RPBE at r2SCAN's lattice run on diamond (carbon), H_i, q = 0, point group D_3d finished: interatomic distance d_H–C from the defect H, averaged over 2 adjacent C atoms = 1.133 Å